First-principles data

## CdIn5Al2Sb8 (I-4), far pair
DFT (r2SCAN) results
calculated largest spacing between adjacent energy levels near the Fermi level: 0.539 eV
calculated E_LUMO − E_HOMO: 0.000 eV

## YSc5InN7 (R3m), V_{Sc}[0] (site 4 of 5), 42 atoms per supercell
DFT (PBEsol) results
remark: doubtful: the moment doesn't fit the electron count, so bands are partly filled on this k-mesh
net spin magnetization integrated over the cell: 0.885 μB
largest single-site spin moment (m_max): 0.107 μB

## Ti3WRu4(11-20) surface (R-3m), 8.6 Å thick film
hybrid DFT (HSE06) results
calculated bandgap: 0.00 eV

## WAl5 (P6_322), Sb_{W}, 1/8 substitution
DFT (LDA) results
average DOS within approximately ±0.4 eV of the Fermi level: 0.320 states/eV per atom

## Pd4Al(001) surface (P2_13), 13.2 Å thick film
DFT (r2SCAN) results
avg. NN distance rNN: 2.571 Å
vertical distance between the film's topmost and bottommost nuclei: 12.44 Å
minimum atomic pair distance r_min: 2.418 Å

## Cu2Sn3, (0001) film, about 13 Å thick, with Al for the outermost Sn
DFT (PBEsol) results
electron work function: 4.20 eV

## Sc3Cu2Al (P4/mmm)
DFT (PBEsol) results
remark: without LO-TO splitting
maximum zone-center phonon frequency (no LO-TO splitting): 288 cm^-1

## Se2O (C2)
EV93 results
remark: doubtful
real part of the complex refractive index at 589 nm: 4.346